We ran HSE06 ΔSCF on a Hf atom (bonded to 6 O at 2.02 to 2.41 Å; 2.2 Å from the defect's centre; 3.6 Å into the amorphous HfO2 from the interface) at an O vacancy (charge 0; 5.1 Å into the amorphous HfO2 from the interface) in a stack of amorphous HfO2 on amorphous Al2O3 (remark: atoms' shifts narrowly missed their lab check; one small model of the interface; the frozen core made Hf's shifts 21% too large in test molecules) and found that its EB − ⟨EB⟩ for Hf 4f (average taken inside the amorphous HfO2 without the defect) is -0.49 eV.

When a complex of substitutional fluorine on the carbon site and substitutional vanadium on the silicon site in 4H-carborundum (4H polytype, charge 0, spin 1, on the hexagonal site of Si and the quasi-cubic site of C, about Cs symmetry, nucleus: C with 3 Si at 1.85 to 1.86 Å and 1 V at 1.99 Å, 1.99 Å from the atom with the most spin) is calculated with r²SCAN on HSE06 geometries (remark: in a test radical the isotropic part was over 25% off the all-electron value), the isotropic ¹³C hyperfine coupling constant is -13.1 MHz and the dipolar part of the ¹³C hyperfine interaction, (A∥ − A_iso)/2 is -0.73 MHz.

When amorphous TiSi2O6 with one added Rh atom (q = +1, mean over supercells) is calculated with HSE06 on r²SCAN geometries (remark: not checked against measurements; a learned potential made the glass), the activation barrier for moving 10 Å from the ground-state site is 1.24 eV.

When Sc,Mo-codoped polar orthorhombic HfO2 (Pca2₁) with 12.5% Sc and 6.25% Mo on the cation sites (zero stress, one Hf26Sc4Mo2O64 special quasirandom structure (SQS)) is calculated with HSE (remark: not checked against measurements), the lattice parameter a is 5.263 Å, the lattice parameter b is 5.022 Å and the c lattice parameter is 5.053 Å.

We ran binary-encounter-Bethe (BEB) theory on Hartree-Fock orbitals with an ωB97M-V threshold on gaseous SiMe(NCO) (name: (isocyanato)(methyl)silicon) (remark: this method missed its lab check) and found that its maximum of the total ionization cross section σ_ion(E) for electron collisions is 10.1 Å².

When a C atom (bonded to 3 H and C) of intact adsorbed BuSH on clean cubic TaN(100) in a distorted geometry (surface coverage 0.65 nm⁻²) is calculated with r²SCAN ΔSCF on r²SCAN+rVV10 geometries (remark: not checked against measurements; the thin slab distorts; the surface is metastable, as it has a lower form; the slab is probably too thin, so it may be 0.4 eV off), the initial-state part of the C 1s shift (relative to C bonded to 3 H and C in gaseous BuSH, after adding the adsorbate-free surface's work function) is 0.56 eV.

When nickel at a substitutional site (NiSi) in diamond cubic elemental silicon (space group Fd-3m) is calculated with r²SCAN, the nearest-neighbor Ni-Si distance (charge state +1) is 2.27 Å and the off-center distance of the Ni dopant, charge state +1 is 0.03 Å.

We ran a mean-field microkinetic model on r²SCAN+rVV10//rev-vdW-DF2 (worse than guessing on published processes) on thermally activated (plasma-free) ALD of NiAl on NiAl(110) exposing both Al and Ni, half-cycles in the order Ni(CO)4, AlH(CH3)2 (doses: 10 Pa for 2 s then 100 Pa for 10 s, with 5 s purges) (remark: this model missed its lab check; growth from the precursor alone may be false; the model has no sink for the precursor's carbon, so any that stays limits growth; saturation is unsure, as dense layers rebuild the surface; unlimited, CVD-like growth from an endless supply of gas, off the film's composition, with solid C favoured) and found that its net Ni deposition per ALD cycle at 100 °C is 3.5 atoms/nm², its net Ni deposition per ALD cycle at 200 °C is 1200 atoms/nm², its net Al deposition per ALD cycle at 300 °C is 0.53 atoms/nm² and its net Ni deposition per ALD cycle at 300 °C is 1300 atoms/nm².

We ran r²SCAN+rVV10 on the reaction Zn-O + CH3OH → Zn-OCH3 + H-O of one molecule with one Zn-O bond in amorphous phase of Zn2SiO4 (representative Zn–O bond of 1.97 Å, attacked Zn 4-coordinated by O, leaving O bonded to 1 Si and 2 Zn at 117° and 130° to the bond, product state) (remark: a learned potential made the glass; other bonds change too) and found that its Bader effective charge of the Zn being attacked is 1.36 e, its q_Bader(leaving O) is -1.45 e, its QTAIM charge of the molecule's O atom is -1.22 e and its Bader charge of the transferred hydrogen is 0.66 e.

When an O atom (neighbours Zn at 1.87 Å (which has 4 O), Zn at 1.88 Å (4 O), Zn at 1.93 Å (4 O); 2.94 Å from the defect) at an O vacancy (charge 0; the missing O was bonded to 2 In and 1 Zn; nearest metals In at 2.0 Å, In at 2.1 Å, Zn at 2.6 Å, Zn at 2.8 Å and Zn at 3.4 Å) in In-Zn-O in the amorphous phase (In:Zn at. ratio 1:3) (convolved with a 1 eV broadening function, energies calibrated on the observed peak of ZnO) is calculated with r²SCAN with a full core hole (remark: such values missed their lab check; a learned potential made the glass; it may ionize in a larger cell), the O K-edge onset energy (σ = 0.25 Mb) is 531.52 eV, the center of gravity of the O K-edge absorption from 528 to 548 eV is 539.03 eV, the position of the 1st of 3 absorption peaks at the O K edge is 534.1 eV, the O K-edge photoabsorption peak location (no. 2 of 3) is 542.3 eV and the O K-edge absorption peak energy (3rd of 3 peaks) is 546.7 eV.

We ran ωB97M-V/SMD//B3LYP-D4 on the second transition state in the aqueous cleavage of the Ge-Ge bond of Ge(OH)3-GeH3 (a cluster model of germanium) by HF2⁻ with NH4⁺ (3 further explicit waters, etchant at 1 mol/L, its parts already together, associative path; at this point: Ge-Ge breaks) and found that its Ge-Ge Wiberg bond order (bond to the leaving group) is 0.08, its IAO partial charge of the central Ge is 1.82 e and its IAO charge on the leaving Ge is -0.39 e.

We ran optB88-vdW//rev-vdW-DF2 on the reaction Ru(C6H6)(chd)* → Ru(C6H6)* + chd* on Ru(10-15) precovered with 11.8 H per nm² (1.69 nm² cell, chd: 1,3-cyclohexadiene) (remark: the same calculation in rev-vdW-DF2 missed its lab check on clean surfaces' barriers; an adsorbate's ring lies on the surface, and has nearly left its metal; DFT didn't follow the whole path) and found that its activation energy from the adsorbed reactant is 0.34 eV.